DFT results

[DFT (PBEsol)] LiIrSn4 in I4/mcm, #140, r2SCAN lattice parameters and atomic positions: ⟨vF⟩ = 6.07 ×10⁵ m/s
[RPBE//rev-vdW-DF2] elementary step cyclo[C(CH2CH3)CCHCHCH]* + O* -> cyclo[C(CHCH3)CCHCHCH]* + OH* on the Ru(10-15) surface (remark: not checked against measurements): reaction energy for separately adsorbed reactants and products = 0.11 eV
[optB88-vdW//r2SCAN+rVV10] clean Cu(111), reaction SiH2I2 → SiH2I* + I* at a full inhibitor layer of butanethiol (bound by BuSH → C4H9S* + ½ H2; 6.1 per nm²), less one molecule per cell,, 1.48 nm² periodic slab model (remark: not checked against measurements): adsorbed-product state energy with respect to the isolated reactants = -0.30 eV
[DFT (LDA)] wurtzite-structure GaN with 8.33% of its cation sites occupied by Gd, (0001)-oriented film at +1% biaxial strain, single Ga44Gd4N48 special quasirandom structure (remark: not checked against measurements): cell parameter a = 3.241 Å, unit-cell dimension along the c axis = 5.147 Å
[ωB97M-V//ωB97X-D3(BJ)] gaseous ZnClI, name: chloroiodozinc: vertical ionization potential = 10.05 eV
[r2SCAN+rVV10] 2H-WSe2, As substitutional on W (remark: this charge state isn't settled): nearest-neighbor As-Se distance (charge state -2) = 2.53 Å, off-center distance of the As dopant, charge state -2 = 0.56 Å
[rev-vdW-DF2] loss of one Cl atom from adsorbed SiCl2I2 to the surface, forming SiClI2* and Cl*, on Si-terminated NiSi2(111) (remark: a lower path, on which other bonds change too, may exist): d(Si–Cl) at the transition state for the bond being cleaved = 2.54 Å, rigid-slab imaginary frequency at the first-order saddle point, given as a positive number = 159 1/cm, q_Bader(ads) at the TS = -0.56 e, ZPE correction to the forward barrier = -0.05 eV
[HSE06 (relaxed in HSE06)] interstitial O in amorphous Ga-Zn oxide (Ga:Zn = 5:1), at a site where it rests at charge 0 as a peroxide ion, with O bonded to Ga at 1.84 Å, and O bonded to Ga at 1.87 Å, Ga at 1.93 Å (remark: a learned potential made the glass; not checked against measurements, and a related check on crystals missed; the RPA puts such levels lower in energy; one site in one model): (0/2−) defect level below the bottom of the conduction band = 1.68 eV
[RPBE] Mo6 cluster adsorbed on clean NiAl(110), putative global minimum, unreacted with the surface (remark: the same calculation in r2SCAN+rVV10 missed its lab check; a larger cell may hold a lower, longer shape): per-atom dissociation energy of the supported cluster into isolated adatoms = 1.80 eV, E_(N−1) + E1 − EN (adsorbed clusters and isolated adatom) = 2.49 eV, formation energy per atom relative to the bulk metal = 1.45 eV, Eb/n relative to isolated gas-phase atoms (positive = bound) = 4.20 eV, dissociation energy into adsorbed 4-atom and 2-atom clusters = 1.40 eV
[ωB97M-V//r2SCAN+rVV10] amorphous SiO2 film surface with an areal OH density of 4.1/nm², reaction [C4H10O2Si]H* + Hf(NMe2)4 → [C4H10O2Si]Hf(NMe2)3* + HNMe2 (Hf(NMe2)4 = tetrakis(dimethylamido)hafnium) at a full inhibitor layer of butyltrihydroxysilane (bound by Si(nBu)(OH)3 + H* → SiC4H11O2* + H2O; 2.8 per nm²), less one molecule per cell,, 1.45 nm² periodic slab model (remark: not checked against measurements; from a constrained structure, not a true saddle; one patch of a glass that a learned potential made; the slab has a lower form): ΔETS (vs. separated reactants) = -1.17 eV, barrier height measured from the adsorbed state = 0.09 eV
[HISS] near-interface oxygen vacancy in a-HfO2/a-InGaZnO4, 5.2 Å from interface 2 in a-InGaZnO4, coordinated by 1 Ga and 2 In, EF at the a-InGaZnO4 VBM, chemical potential referenced to O2 molecules (remark: one site in one model; not checked against measurements): formation energy of the 0 charge state = 3.76 eV
[ωB97M-V//ωB97X-D3(BJ)] gaseous SbCl2(SMe), name: dichloro(methanethiolato)antimony (remark: not checked against measurements): vertical ionization potential = 9.46 eV, adiabatic ionisation energy = 9.00 eV, VEA = 0.32 eV, adiabatic electron affinity (AEA) = 1.70 eV, VDE of the anion = 3.12 eV
[HSE06 on r2SCAN geometries] amorphous 10:1:1 indium-gallium-zinc oxide, O atom (neighbours Zn at 2.00 Å (which has 4 O), Zn at 2.08 Å (5 O), In at 2.11 Å (4 O), In at 2.15 Å (4 O); 2.41 Å from the defect) at an O vacancy holding one H (charge +1; as H on metal; the missing O was bonded to 4 In; nearest metals In at 2.2 Å, In at 2.2 Å, In at 2.5 Å, In at 3.1 Å and Zn at 3.4 Å) (remark: such values missed their lab check; a learned potential made the glass): ¹⁷O QCC (C_Q) = 2.23 MHz, electric field gradient asymmetry parameter = 0.49
[DFT (r2SCAN)] W in Im-3m, #229, vacancy-mediated Al diffusion, substitutional on the W site, paired with V_W: Bader charge on Al in the most stable configuration = 1.46 e, magnetic moment of Al in the lowest-energy state = 0.0 μ_B, relaxation volume in the lowest-energy state = -6.2 Å^3, shortest Al–W interatomic distance in the most stable configuration = 2.73 Å
[transition-state theory on rev-vdW-DF2//r2SCAN+rVV10] clean TiN(100) surface, bis(ethylcyclopentadienyl)ruthenium adsorbed on a full inhibitor layer of N,N-dimethylaniline (bound by PhNMe2 → C8H10N* + ½ H2; 2.2 per nm²), less one molecule per cell,, 1.78 nm² surface unit cell, gas-phase pressure of 10 Pa (remark: not checked against measurements; its electronic state is in doubt; with estimated vibrations): log10(equilibrium coverage) of the molecularly adsorbed species at 250 °C, as a fraction of sites and with reactions neglected = -3.6
[DFT (PBEsol)] tetragonal (P42/nmc) Hf0.5Zr0.5O2 with Mn on 9.38% of the cation sites and compensating vacancies on 4.69% of the O sites, stress-free, one quasi-random Zr15Hf14Mn3O61 cell (remark: the same calculation in r2SCAN+rVV10 missed its lab check; the tetragonal cell is distorted, and is tetragonal only on average; an electronic state is unsure): energy relative to the polar orthorhombic Pca2_1 phase = -24.4 meV per formula unit
[r2SCAN+rVV10] CF on fluorinated α-Al2O3(0001) with 15.3 bridging F/nm², undissociated, 0.73 molecules/nm² (remark: not checked against measurements; at best metastable, as a reacted form is lower in r2SCAN+rVV10): adsorption energy E_ads (negative = exothermic) = -0.14 eV
[ωB97M-V//ωB97X-D3(BJ)] the gas-phase dissociation Ir(MeCp) → Ir + MeCp (remark: not checked against measurements; includes a large, rough spin-orbit shift): ΔE_diss(0 K) = 2.83 eV
[r2SCAN-D4//ωB97X-D3(BJ)] ligand redistribution TiCl4(g) + Si2H6(g) → TiHCl3(g) + SiH3SiH2Cl(g) (remark: not checked against measurements): ΔrH(298 K) = 101.0 kJ mol⁻¹
[r2SCAN-D4//PBE0-D3(BJ)] the gas-phase reaction HfEt4 → HfHEt3 + C2H4 (remark: not checked against measurements; the saddle lies below the separated products): enthalpy of activation at 298 K (one step) = 109.4 kJ mol⁻¹
[detailed balance with unit sticking on RPBE//rev-vdW-DF2] AlCp adsorbed on Al-terminated Al3Ta(110) (remark: the same calculation in rev-vdW-DF2 missed its lab check on binding energies): log10 of the thermal desorption rate constant k_des in s⁻¹ at 200 °C = 10.7, log10 of the thermal desorption rate constant k_des in s⁻¹ at 300 °C = 11.6, log10 of the thermal desorption rate constant k_des in s⁻¹ at 400 °C = 12.3
[hybrid DFT (HSE06)] 4H-SiC in P63mc, B on C's site next to interstitial H, 4H polytype, charge -1, spin 1/2, on the quasi-cubic site of C, about Cs symmetry, nucleus: Si with 3 C at 1.89 to 1.91 Å and 1 B at 1.93 Å, 2.9 Å from the atom with the most spin, mean of 2 alike (remark: this charge is never the stable one; the isotropic part lacks core polarization): ²⁹Si a_iso = -16.4 MHz, ²⁹Si anisotropic hyperfine parameter b (with A∥ = a + 2b) = -4.45 MHz
[rev-vdW-DF2] MoO2I adsorbed on Mo(110) with an O precoverage of 6.2 nm⁻², periodic surface cell of 1.12 square nanometres (remark: the layer rearranges into a higher form than its reference, and a lower one may exist): minimum Mo-Mo bond length between adsorbate and surface = 2.55 Å, smallest bond length between I of the adsorbate and Mo of the surface = 2.98 Å, smallest bond length between O of the adsorbate and Mo of the surface = 2.02 Å, Mo–I bond distance in the adsorbate = 2.91 Å, max. Mo-O bond length (adsorbate) = 2.15 Å
[hybrid DFT (HSE06)] monoclinic ZrO2 in P2_1/c, #14, Mg substitutional on Zr neighboring the H interstitial, minimum-energy configuration at every charge state (remark: the pair may not be bound; not checked against measurements): CTL (-1/-3) referenced to the valence band edge, cell volume changed hydrostatically by -1.5% = 4.662 eV, CTL (-1/-3) referenced to the valence band edge, cell volume changed hydrostatically by +1.5% = 4.577 eV, (-1/-3) charge transition level above the VBM at +2% biaxial strain in the (001) plane = 4.479 eV, (-1/-3) charge transition level above the VBM at -1% strain under uniaxial stress along [100] = 4.663 eV, (-1/-3) charge transition level above the VBM at +1% strain under uniaxial stress along [100] = 4.558 eV